Within HSE, AuIn$_{3}$ (Fm$\bar{3}$m) is found to have a computed bandgap energy of 0.00 eV.